formula; symmetry; case; theory; remark; result
thiospinel CuIr₂S₄; Fd3̄m, no. 227; ε_biax = -4.5% in the (001) plane; DFT (PBE); doubtful; DOS within ~0.4 eV of E_F 0.485 states/eV per atom
BiSb3S6; -; sheet, +2% uniaxial strain in its plane, at right angles to a shortest lattice vector; DFT (LDA); -; orientationally averaged effective hole mass (harmonic average) 5.027 m₀
rhombohedral Au₄Zn; R3̄m, no. 166; biaxially strained by +2.4% in the (0001) plane, cell otherwise fixed; DFT (PBE); -; ⟨σ_∥⟩ (tension positive) 5.627 GPa
monoclinic TiIrNi₂Si₄; Pm, no. 6; -; DFT (PBEsol); -; average distance from the Ni site to its first coordination shell 2.474 Å
orthorhombic ordered Hf₀.₅Zr₀.₅O₂; Pmmn, no. 59; biaxially strained by +2.4% in the (001) plane, cell otherwise fixed; MACE-MPA-0 (machine-learned potential); -; "E_strain 22.17 meV/atom; ⟨σ_∥⟩ (tension positive) 12.28 GPa"
hexagonal NbC; P6̄m2, no. 187; using the WC cell parameters; PBE+rVV10L; -; "DOS within ~0.2 eV of E_F 0.685 states/eV per atom; mean Fermi velocity ⟨v_F⟩ 4.307 10⁵ m/s"
Sr2GaTaO6; P4/mbm; -; DFT (PBEsol); -; configurational energy (I4/m ordering taken as zero) 23.71 meV/atom
rhombohedral Sc₂GaAlO₆; R3, no. 146; -; GW (G₀W₀@PBE); -; calculated bandgap 6.82 eV
tetragonal InGa₄As₂Sb₃; I4̄m2, no. 119; ε_biax = +0.8% in the (001) plane; PBE+D3(BJ); -; calculated bandgap 0.00 eV
tetragonal PtCd₃Se₃Te; P4/mmm, no. 123; -; RPBE; doubtful; DOS within ~0.2 eV of E_F 0.285 states/eV per atom
monoclinic In₂Al₂As₂SbP; Pm, no. 6; ε_biax = -1% in the (100) plane; hybrid DFT (HSE06); -; calculated bandgap 1.02 eV
hexagonal WMoCo₃Ru₃; P6̄m2, no. 187; at 20 GPa; DFT (PBEsol); -; DOS within ~0.2 eV of E_F 0.741 states/eV per atom
monoclinic MnSnTa₂O₈; C2/m, no. 12; ↑↓↑↓ spin stacking of (001) planes; LDA+U; doubtful: it includes the strain energy of another functional's geometry; total energy relative to the ferromagnetically initialized calculation -1.48 meV per Mn atom
trigonal Y₂O₂Se; P3̄m1, no. 164; -1% axial strain in the [0001] direction; DFT (PBEsol); -; atomic volume 16.7 Å³/atom
HfZrN2; P-3m1; -0.75% uniaxial strain along [11-20]; MACE-MPA-0 (machine-learned potential); -; atomic volume 11.9 Å³/atom
orthorhombic Mg₃FeB₈; Cmmm, no. 65; ε_biax = +1.5% in the (001) plane; DFT (PBE); -; atomic volume 9.2 Å³/atom